Calculated properties

[LAK + Landauer transport] hcp Ru(0001) electrode, then 15 atomic planes of rock-salt TiN in (111) orientation terminated by N, then another hcp Ru(0001) electrode, listed from the bottom up, matched at 9:7:9 surface cells, strained by up to 1.6%, each crystal's close-packed rows turned from the last one's by 19° then 19° (remark: the same calculation in r2SCAN missed its lab check on sharp joins of pure metals; an idealized interface): specific resistance = 2.32 fΩ m², ⟨R⟩, average electron reflection probability = 80.0 %, Landauer conductance per unit area = 0.3443 ×10¹⁵ S/m²
[scalar-relativistic LDA] an isolated pair of neutral Fe and W atoms, lowest electronic state found, relative to the separate atoms (remark: not checked against measurements): V(r = 0.3 Å) = 10505.9 eV, V(r = 0.35 Å) = 6956.5 eV, V(r = 0.4 Å) = 4697.0 eV, V(r = 0.45 Å) = 3262.8 eV, V(r = 0.5 Å) = 2330.5 eV, V(r = 0.6 Å) = 1250.6 eV
[r2SCAN+rVV10] one Ir atom on free-standing graphene with a single C vacancy, at 2% biaxial tension, where it lands (remark: this method missed its lab check): perpendicular distance from the mid-plane of the sheet = 1.13 angstrom
[CCSD(T)//ωB97X-D3(BJ)] the gas-phase ion-pair formation e⁻ + NMe2 → NMe⁺ (rearranged) + CH3⁻ + e⁻, parent molecule: dimethylaminyl radical (remark: not checked against measurements): thermodynamic threshold (T = 0 K) = 10.58 eV
[ωB97M-V/SMD//B3LYP-D4] the aqueous oxidation of the Ge-H bond of GeH(GeH3)2-H (a cluster model of germanium) by H2O2 with HCl, 3 further explicit waters, etchant at 1 mol/L, its parts already together, one-step oxidation (remark: this method missed its lab check): ΔE_elec of the reactant complex vs. separated reactants = -25.0 kJ/mol, electronic energy of the transition state relative to the separated reactants (Ge-O forms, H-O forms, Ge-H breaks and O-O breaks) = 83.1 kJ/mol, electronic energy change from the isolated reactants to the product complex = -412.6 kJ/mol
[transition-state theory on ωB97M-V//r2SCAN+rVV10] a-Ta2O5 slab with 4.7 surface OH per nm², reaction O-H* + HfCl4 → O-HfCl3* + HCl at a full inhibitor layer of acetylacetone (enol) (bound by Hacac + OH* → C5H7O2* + H2O; 3.1 per nm²), less one molecule per cell,, 1.27 nm² cell, gas at 10 Pa (remark: not checked against measurements; from a constrained structure, not a true saddle; one patch of a glass that a learned potential made; the slab has a lower form; with estimated vibrations): log10 of the net rate per site in s⁻¹ at 150 °C, ignoring competing reactions = 1.7, log10 of the net rate per site in s⁻¹ at 250 °C, ignoring competing reactions = 3.7, log10 of the net rate per site in s⁻¹ at 350 °C, ignoring competing reactions = 4.1
[PBE0-D3(BJ)/SMD//B3LYP-D4] aqueous-phase reaction of H2O with SiH2(SiH3)-SiH3 (Si cluster model) that breaks the Si-Si bond, 3 further explicit waters, in pure water, an alternative to the lowest path found, direct path with no adduct (remark: this method missed its lab check): Gibbs free energy of activation ΔG‡ at 25 °C for the greatest climb from the reactants or any previously reached minimum = 137.6 kJ/mol
[B2GP-PLYP-D3(BJ)//ωB97X-D3(BJ)] the gas-phase dissociative electron attachment e⁻ + SeOCl → SeO⁻ + Cl (remark: not checked against measurements): thermodynamic threshold (T = 0 K) = 0.84 eV
[HSE06//r2SCAN+rVV10] Si0.5Ge0.5(100)-(2×1), with one H on each dimer atom, after replacing 3.3 H per nm² by Cl, 1.23 nm² cell (remark: one random arrangement of the alloy; r2SCAN+rVV10 missed its lab check on level shifts): E_HOMO of the slab (vs. vacuum level) = -5.93 eV, conduction band edge position of the slab vs. vacuum = -4.15 eV
[harmonic transition-state theory on optB88-vdW//rev-vdW-DF2] the reaction Ti(HBr)(NH2)* → Ti(NH2)* + HBr* on N/Ti-terminated TiN(100) (remark: the same calculation in rev-vdW-DF2 missed its lab check on barriers; freeing the products takes more than this barrier; a reactant or product has no intact minimum): base-10 logarithm of the forward reaction rate constant in s⁻¹ at 200 °C = 6.8, base-10 logarithm of the forward reaction rate constant in s⁻¹ at 300 °C = 7.8, base-10 logarithm of the forward reaction rate constant in s⁻¹ at 400 °C = 8.5
[r2SCAN + Boltzmann transport with a constant mean free path] Ni4Y3B4C3 [I4/mmm], r2SCAN structure (remark: this method missed its lab check): single-band carrier concentration at 295 K from the absolute value of the mean RH = 0.982 ×10²² cm⁻³, Hall mobility per nanometre of carrier mean free path (T = 295 K) = 3.12 cm²/(V s)
[PBEsol on r2SCAN+rVV10 geometries] a free-standing (111) film of 5 cation layers cut from cubic P-43m ZrO2, at -1.5% biaxial strain, bare, held to its symmetry (remark: not checked against measurements): energy of the equally strained parent crystal relative to the unstrained bulk monoclinic (P21/c) phase = 107.3 meV per cation
[B3LYP-D4/C-PCM] first transition state in the aqueous cleavage of the Ge-O bond of Ge(OH)3-OGe(OH)3 (a cluster model of GeO2) by acetic acid, 3 further explicit waters, etchant at 1 mol/L, associative path; at this point: Ge-O forms: length of the Ge–O bond to the leaving group = 1.771 angstrom, imaginary frequency magnitude = 43 cm-1, Ge-O distance (forming bond) = 2.810 angstrom, angle between the forming bond and the leaving-group bond = 81 deg
[r2SCAN+rVV10] isolated Sr atom on substrate-free 1H-MoS2 single layer with a same-side S vacancy pair on nearest-neighbour sites of the upper face, at the transition state for passing through: distortion energy of the sheet = 7.13 eV
[a collision-limit estimate on CCSD(T)//PBE0-D3(BJ)] gas-phase reaction Ru(CO)4(PEt3) → Ru(CO)3(PEt3) + CO (remark: not checked against measurements): log10 k∞ (s⁻¹), upper bound, 200 °C = 3.4, log10 k∞ (s⁻¹), upper bound, 300 °C = 6.0, log10 k∞ (s⁻¹), upper bound, 400 °C = 7.8
[DD-PBE0 on HSE06 geometries] α-quartz silicon dioxide [P3221], defect pair of N at the O position and an interstitial Cu atom, charge +2, spin 1, about C1 symmetry, nucleus: O with 2 Si at 1.66 to 1.67 Å and 1 Cu at 2.21 Å, 3.33 Å from the atom with the most spin: isotropic hyperfine interaction with the oxygen-17 nucleus = -14.3 MHz, ¹⁷O anisotropic hfi parameter (A∥ − a)/2 = -3.78 MHz, ¹⁷O quadrupole coupling constant = 4.70 MHz, net spin within the atom's Voronoi cell = 0.035 electrons
[HSE06] an N vacancy near the interface of Si3N4 on the polar faces of GaN, 1.5 Å into the amorphous Si3N4 from interface 1, the Ga face, (0001), of GaN against Si3N4, at a site bonded to 1 Ga + 2 Si (remark: one site in one model; the defect moves or rebonds away from this site; this method missed its lab check): isotropic Ga-69 hyperfine coupling constant of the atom with the largest spin density, charge state 0 = 2209.5 MHz
[r²SCAN] magnesia, C at the O position, charge -2, Oh symmetry, atom: the defect's C, with 6 Mg as neighbours: maximum eigenvalue of the atom's 3×3 on-site Hessian block (all other atoms frozen) = 23.1 eV/Å², on-site force constant along the intermediate principal axis (all other atoms fixed) = 23.1 eV/Å², minimum principal value of the onsite force-constant tensor Φii (all other atoms clamped) = 23.0 eV/Å²
[harmonic transition-state theory on rev-vdW-DF2] conversion of the ring species cyclo[CH2CH2CH2CHCH]* to cyclo[CH2CH2CHCHCH]* with release of H* onto Mo(321) (remark: this method missed its lab check on barriers): base-10 logarithm of the forward reaction rate constant in s⁻¹ at 200 °C = 11.5, base-10 logarithm of the forward reaction rate constant in s⁻¹ at 300 °C = 11.6, base-10 logarithm of the forward reaction rate constant in s⁻¹ at 400 °C = 11.7, log10 of the backward rate constant in site⁻¹ s⁻¹ at 300 °C and unit coverages = 5.2, log10 of the reaction probability per incident gas molecule at 300 °C = 0.0
[transition-state theory on optB88-vdW//r2SCAN+rVV10] Si(100)-(2×1), with one Cl on each dimer atom, reaction Ge2H6 → GeH2(GeH3)* + H* (opening one of the surface's Si-Si bonds), 1.18 nm² cell, gas at 10 Pa (remark: r2SCAN+rVV10 missed its lab check on sticking probabilities; a lower path may exist; with estimated vibrations): log10(k/s⁻¹) from the adsorbed state at 250 °C = -8.4
[CCSD(T)//ωB97X-D3(BJ)] gas-phase dissociative ionization e⁻ + IrMeF → IrMe + F⁺ + 2 e⁻ (remark: not checked against measurements; a ground state's spin is unsure): thermodynamic threshold (T = 0 K) = 21.39 eV
[a collision-limit estimate on CCSD(T)//PBE0-D3(BJ)] gas-phase reaction TiEt(NMe2)3 → TiEt(NMe2)2 + NMe2 (remark: not checked against measurements): log10 k∞ (s⁻¹), upper bound, 200 °C = -19.7, log10 k∞ (s⁻¹), upper bound, 300 °C = -12.7, log10 k∞ (s⁻¹), upper bound, 400 °C = -7.8
[LAK on r2SCAN geometries] amorphous oxide with a metal composition of In:Ga:Zn = 1:3:2, Ga atom (bonded to 5 O; 3.74 Å from the defect) at an O vacancy (charge +2; the missing O was bonded to 3 Ga; nearest metals Ga at 1.9 Å, Ga at 1.9 Å, Ga at 2.4 Å, Zn at 2.7 Å and Zn at 3.1 Å) (remark: such values missed their lab check; a learned potential made the glass): ⁷¹Ga quadrupolar coupling constant C_Q = 12.9 MHz
[rev-vdW-DF2] surface reaction CH3NH2_ads → CH2NH2_ads + H_ads on single-crystal W(110): d(C–H) at the transition state for the bond being cleaved = 1.47 angstrom, ν‡ (magnitude of the imaginary frequency, fixed slab) = 1052 cm-1, q_Bader(ads) at the TS = -0.27 e, zero-point energy contribution to the forward activation barrier = -0.17 eV